First-principles data

Task: estimate the DFT (r2SCAN) result for an In atom (bonded to 5 O; 2.54 Å from the defect) at interstitial H (charge -1; as a hydroxyl; nearest metals Ga at 2.3 Å, Ga at 2.5 Å, In at 2.5 Å, In at 3.2 Å and In at 3.2 Å) in amorphous In-Ga-O with In:Ga = 1:1 (remark: such values missed their lab check, which had only other elements; a learned potential made the glass; metals trap two of the electrons, and in HSE06 such forms are almost never as stable as charge +1; includes a lasting rearrangement of the glass).
Answer: C_Q (e²qQ/h) of ¹¹⁵In 221 MHz and electric field gradient asymmetry parameter 0.41

Q: What does HSE06 on r2SCAN geometries give for an In atom (bonded to 5 O; 3.81 Å from the defect) at an O vacancy (charge 0; the missing O was bonded to 2 In and 2 Ga; nearest metals Ga at 1.0 Å, Ga at 2.2 Å, In at 2.2 Å, In at 2.8 Å and Ga at 3.2 Å) in amorphous In-Ga-O with In:Ga = 1:5 (remark: such values missed their lab check, which had only other elements; a learned potential made the glass)?
A: The C_Q (e²qQ/h) of ¹¹⁵In is 168 MHz.

Task: estimate the DFT (r2SCAN) result for an In atom (bonded to 6 O; 2.76 Å from the defect) at two interstitial H from a split H2 (charge 0; as one H on metal and a hydroxyl; the metals nearest to either H are In at 1.7 Å, Ga at 2.5 Å, In at 2.7 Å, In at 2.8 Å and In at 3.0 Å) in amorphous In-Ga oxide (In:Ga = 2:1) (remark: such values missed their lab check, which had only other elements; a learned potential made the glass).
Answer: C_Q (e²qQ/h) of ¹¹⁵In -255 MHz and electric field gradient asymmetry parameter 0.34

Task: estimate the LAK on r2SCAN geometries result for an In atom (bonded to 6 O; 2.80 Å from the defect) at interstitial H (charge -1; as a hydroxyl; nearest metals Ga at 2.3 Å, Zn at 2.6 Å, Ga at 2.6 Å, In at 2.8 Å and Zn at 2.9 Å) in amorphous InGaZnO_x (In/Ga/Zn molar ratio 1/4/1) (remark: such values missed their lab check, which had only other elements; a learned potential made the glass; metals trap two of the electrons, and in HSE06 such forms are almost never as stable as charge +1; includes a lasting rearrangement of the glass).
Answer: C_Q (e²qQ/h) of ¹¹⁵In -195 MHz